Computed values

- ordered Hf0.5Zr0.5O2 [Pc], substitutional Sc on the Hf site next to substitutional Sc on the Hf site (Sc_Hf–Sc_Hf), polar orthorhombic phase, Hf and Zr in alternate (001) planes, charge 0, atom: Sc with 7 O at 2.10 to 2.37 Å, part of the defect: HSE06 ΔSCF on r²SCAN geometries (remark: such values missed their lab check, which had only other elements) Sc 2p core-level binding energy shift relative to substitutional Sc on the Hf site in charge state -1 0.23 eV